Calculated properties

monoclinic VCu₄ (space group C2/m, No. 12) by PET-OMat-S (machine-learned potential) (remark: not the ground state) => Debye temperature from elastic constants 324.2 K
trigonal BaTiNb₂O₈ (space group P3̄m1, No. 164) by PET-OMAD-S (machine-learned potential) => minimum optical phonon frequency ω_min at the Γ point (imaginary modes negative) -42.11 cm^-1
zincblende CoN by LDA (VWN) => mean density of states in a window of roughly ±0.2 eV centred on E_F 0.716 states/eV per atom, mean Fermi velocity ⟨v_F⟩ 5.013 10⁵ m/s
trigonal In₄Sb₂S₃ (space group P3̄m1, No. 164) by rVV10 => average volume per atom 26.2 Å3/atom
cubic HfIn₃N₄ (space group Pm3̄m, No. 221) by BLYP (remark: doubtful: it includes the strain energy of another functional's geometry) => ΔE_f -0.10 eV atom⁻¹
monoclinic Tl₂Sn₂S₃ (space group C2/m, No. 12) by DFT-PBEsol => Debye temperature from elastic constants 175.6 K
rhombohedral CdInPd₃Si (space group R3m, No. 160) by DFT-r2SCAN => lattice constant a 5.546 angstrom, lattice parameter c 11.24 angstrom, calculated density 9.557 g cm⁻³, average nearest-neighbor distance 2.580 angstrom, average nearest-neighbor distance around In (CN = 16) 3.106 angstrom
orthorhombic Ba₄SSe₃ (space group Cmmm, No. 65), +1.2% biaxial strain parallel to (100) by DFT-r2SCAN => static relative permittivity 13.2
rocksalt TiC (space group Fm3̄m, No. 225), uniaxial [110] strain of +1.5% by DFT-r2SCAN => calculated density 4.864 g cm⁻³, average nearest-neighbor distance 2.158 angstrom, shortest Ti–X distance (X in the first shell) 2.158 angstrom, maximum first-shell bond length around titanium 2.177 angstrom, strain averaged over the two transverse directions -0.313 %; vs measured: unstrained TiC (cubic, Fm-3m): density 4.938 g/cm³
trigonal CuNiIn₃ (space group P3m1, No. 156) by PET-OMat-S (machine-learned potential) => Voigt–Reuss–Hill shear modulus 31.61 GPa, polycrystalline Young's modulus (Hill) 83.18 GPa, second-order elastic constant C11 107.2 GPa, second-order elastic constant C12 60.87 GPa, second-order elastic constant C13 46.65 GPa, second-order elastic constant C33 158.8 GPa
rhombohedral Bi₂TeS (space group R3m, No. 160) by DFT-r2SCAN (remark: without LO-TO splitting) => highest Γ-point phonon frequency 137 cm^-1
orthorhombic Zr₂ZnIn (space group Pmmm, No. 47) by PET-OMAD-S (machine-learned potential) => bulk modulus 100 GPa
orthorhombic NbPSe (space group Immm, No. 71) by optB88-vdW => mean density of states in a window of roughly ±0.2 eV centred on E_F 0.505 states/eV per atom
tetragonal MgCd₂Be₂Te₅ (space group I4̄m2, No. 119), +3.38% [001]/[110] shear strain by DFT-r2SCAN => minimum optical phonon frequency ω_min at the Γ point (imaginary modes negative) 31.48 cm^-1, average electronic part of the relative permittivity 6.731, mean long-wavelength refractive index 2.594
LiMgHgAs (space group F-43m) by RPA@r2SCAN => ΔE_f -0.41 eV atom⁻¹
tetragonal Al₂Cu (space group I4₁/amd, No. 141) by DFT-r2SCAN => ΔE_f -0.09 eV atom⁻¹; vs measured: Al2Cu (θ, I4/mcm): formation enthalpy -40.2 kJ/mol
monoclinic CuCd₂InSe₄ (space group Cm, No. 8), +2% biaxial strain parallel to (010) by DFT-r2SCAN => strain energy per atom 5.610 meV per atom, direction-averaged in-plane stress σ_ip (positive for tension) 1.681 GPa
tetragonal Cs₂WO₄ (space group I4̄2m, No. 121) by DFT-HSE06 => average volume per atom 33.4 Å3/atom
chalcopyrite CdSnAs2 (space group I-42d), +1.6% biaxial strain in the (110) plane by DFT (LDA) => minimum optical phonon frequency ω_min at the Γ point (imaginary modes negative) 46.26 cm^-1
Ca2AgMg (space group Amm2) by LDA+U => mean density of states in a window of roughly ±0.2 eV centred on E_F 0.730 states/eV per atom, mean Fermi velocity ⟨v_F⟩ 4.769 10⁵ m/s
monoclinic Na₂ScSbSe₄ (space group P2/m, No. 10) by DFT-PBEsol => Voigt–Reuss–Hill shear modulus 26.11 GPa, polycrystalline Young's modulus (Hill) 64.99 GPa, polycrystalline Poisson's ratio ν (Hill average) 0.245, longitudinal sound velocity v_l (polycrystalline) 4.106 km s⁻¹, transverse elastic wave velocity in the polycrystal 2.387 km s⁻¹
cubic Nb₃Cu (space group Pm3̄n, No. 223) by PET-OMAD-S (machine-learned potential) => longitudinal sound velocity v_l (polycrystalline) 4.916 km s⁻¹, transverse elastic wave velocity in the polycrystal 2.260 km s⁻¹, Debye temperature from elastic constants 299.8 K
tetragonal TiSiO₄ (space group I4̄, No. 82) by MS-B86bl => average volume per atom 20.8 Å3/atom
tetragonal Pb₅Se₄Te (space group I4/mmm, No. 139) by DFT-HSE06 => average volume per atom 30.5 Å3/atom